First-principles data

hexagonal La2Cu3Ga6 (P-62m, no. 189) was studied in HSE06, where its DOS within ~0.4 eV of E_F equals 0.437 states/eV per atom.

Within PBEsol, Hf4MoC5 (R-3m) (remark: doubtful: the cell's symmetry or starting geometry may have kept it from a lower structure) is found to have a DOS within ~0.4 eV of E_F of 0.224 states/eV per atom.

Within LDA, a neutral vacancy on the antimony sublattice in hexagonal Sc4GaC2Sb (P-6m2, no. 187) (32-atom host supercell) is found to have a DOS within ~0.4 eV of E_F of 0.485 states/eV per atom.

Cr2Rh3 (I4/mmm) was studied in PBEsol, where its DOS within ~0.4 eV of E_F equals 1.049 states/eV per atom.

Within N12, arsenic at the tin position (next to 4 Ag, 2 Cu and 8 Ni) in tetragonal Ni8AgCu3Sn4 (P4/mmm, no. 123) (1 out of 8) is found to have a DOS within ~0.4 eV of E_F of 0.546 states/eV per atom.

Within optB88-vdW, Ga substituting for In in PtIn2 (Fm-3m) (2.5% Ga) is found to have a DOS within ~0.4 eV of E_F of 0.394 states/eV per atom.

Within PBEsol, palladium at the iridium position (next to 3 Co and 9 Ir) in monoclinic Ir3Co (C2/m, no. 12) (1 out of 27) is found to have a DOS within ~0.4 eV of E_F of 1.072 states/eV per atom, a DOS spin polarization near E_F of -12.30 %, a net magnetic moment of the simulation cell (spin only) of 13.92 μ_B and a largest on-site spin moment of 1.586 μ_B.

Within WC, V5Se4 (I4/m) is found to have a DOS within ~0.4 eV of E_F of 0.714 states/eV per atom.